triclinic lanthanum cobalt manganese oxide (La4Co3MnO12) [P-1], (001) facet, a half-occupied layer of O termination above 2 Co and, on the other side, a half-occupied layer of O termination above La2O | DFT-r2SCAN | average surface energy of the two slab faces: 1.57 J/m² | mean direction-averaged surface stress (tensile positive): 0.4 N/m
tetragonal HfSiO4 [I4_1/amd], pair made of fluorine incorporated on the oxygen sublattice and a hafnium monovacancy (F(O)–V(Hf)) | DFT-r2SCAN (remark: F_O–v_Hf(-5) has rearranged away from the named sites; the host may rearrange around F_O–v_Hf(-5); F_O–v_Hf(-5) may not be converged; the host may rearrange around F_O(-1); v_Hf(-4) may not be converged) | association energy (positive = bound) for (F(O)-V(Hf))′′′′′ from F(O)′ + V(Hf)′′′′: -0.41 eV
m-HfO2, pair made of barium incorporated on the hafnium sublattice and tin incorporated on the hafnium sublattice (Ba(Hf)–Sn(Hf)) | DFT-HSE06 | metastable (2-/3-) CTL above the VBM: 5.27 eV | metastable (2-/3-) CTL below the CBM: 0.42 eV
cubic ordered Ga0.25Al0.75N [P-43m], antisite nitrogen on the aluminum sublattice (N(Al)) | r2SCAN with HSE06 band edges | zero-phonon line energy E_ZPL for capture of a hole by the defect with charge 0: 2.45 eV | Franck-Condon shift dFC for capture of a hole by a center of charge 0: 1.27 eV | average phonon energy for hole capture in charge state 0: 38 meV | lower bound on the electron–phonon coupling strength (Huang–Rhys S) for hole capture at defect charge 0: 33.8 | classical hole capture barrier (q = 0): 0.27 eV | peak emission energy Eem for hole capture at charge 0 (if radiative): 1.18 eV
hexagonal NdAuIn intermetallic [P-62m], (10-10) facet, Nd termination above Au | DFT-r2SCAN | work function φ: 3.25 eV
γ-TeO2, oxygen monovacancy (V(O)), site 4a at 0.23 0.36 0.54 | r2SCAN with HSE06 band edges (remark: further charges may be stable) | E_ZPL (electron capture, initial charge +2): 2.15 eV | lattice relaxation energy for electron capture by the +2 charge state: 1.49 eV | average phonon energy ⟨ħω⟩ for electron trapping at a defect of charge +2: 21 meV | Huang–Rhys factor (lower bound) for electron capture in the +2 charge state: 69.8 | classical energy barrier to non-radiative electron capture by the defect in charge state +2: 0.07 eV
β-Ga2O3, pair made of nitrogen incorporated on the oxygen sublattice and zirconium incorporated on the gallium sublattice (N(O)–Zr(Ga)) | DFT-r2SCAN | association energy (positive = bound) for (N(O)-Zr(Ga))•• from N(O)• + Zr(Ga)•: -0.57 eV | association energy (positive = bound) for (N(O)-Zr(Ga))• from N(O)× + Zr(Ga)•: -0.36 eV | association energy (positive = bound) for (N(O)-Zr(Ga))× from N(O)′ + Zr(Ga)•: 0.40 eV
monoclinic indium gallium zinc oxide (InGaZnO4) [P2/m], pair made of aluminum incorporated on the zinc sublattice and a fluorine interstitial (Al(Zn)–F(i)), an ordered alloy | PBE0 (remark: the host may rearrange around Al_Zn–F_i(+1)) | (1+/0) CTL above the VBM: 0.87 eV
pucherite (VBiO4), antisite vanadium on the bismuth sublattice | DD-RSH-CAM | (1-/2-) CTL above the VBM: 3.77 eV | (1-/2-) CTL below the CBM: 0.74 eV
monoclinic PdN2O6 [P2_1/c], (100) facet, a half-occupied layer of O termination above O | r2SCAN+rVV10 | change in distance of the outermost O atoms from the slab midplane on relaxation: -0.05 Å
tetragonal zirconium oxide (ZrO2) [P4_2/nmc], lithium interstitial (Li(i)) | r2SCAN with HSE06 band edges (remark: further charges may be stable) | unpaired electron number in the q = +1 state: 0.00 | unpaired electron number in the q = 0 state: 1
monoclinic LiC2O2 [C2/m], oxygen monovacancy (V(O)), site 4h at 0 0.26 0.5, in the growth that favours it most | r2SCAN with HSE06 band edges | formation energy with the Fermi level at midgap: 2.43 eV